| Crystal | Space group | Theory | Result |
|---|---|---|---|
| orthorhombic Rh4ZnAl3 | Pmmm | DFT-r2SCAN | average Bader charge of Rh -1.67 e; average Bader charge of Zn 0.46 e; average Bader charge of Al 2.08 e |
| orthorhombic ZrMnGa | Imma | DFT-r2SCAN | average Bader charge of Zr 1.14 e; average Bader charge of Mn -0.26 e; average Bader charge of Ga -0.87 e |
| CsRbCuP | P21/m | r2SCAN+rVV10 | average Bader charge of Cs 0.68 e; average Bader charge of Rb 0.72 e; average Bader charge of Cu -0.08 e; average Bader charge of P -1.32 e |
| tetragonal Sr2MgPt3As4 | P-4m2 | DFT-r2SCAN | average Bader charge of Sr 1.44 e; average Bader charge of Mg 1.61 e; average Bader charge of Pt -0.86 e; average Bader charge of As -0.48 e |
| monoclinic UO2(C2O4)·3H2O | P21/c | r2SCAN+rVV10 | average Bader charge of U 3.11 e; average Bader charge of H 0.64 e; average Bader charge of C 1.77 e; average Bader charge of O -1.17 e |
| tetragonal Sc2Ir4GaAl | P4/mmm | DFT-r2SCAN | average Bader charge of Sc 1.60 e; average Bader charge of Ir -1.49 e; average Bader charge of Ga 0.66 e; average Bader charge of Al 2.10 e |
| Mg3Rh | P63cm | DFT-r2SCAN | average Bader charge of Mg 1.44 e; average Bader charge of Rh -4.32 e |
| Y2Ga2Al3 | C2/m | DFT-r2SCAN | average Bader charge of Y 1.49 e; average Bader charge of Ga -1.59 e; average Bader charge of Al 0.07 e |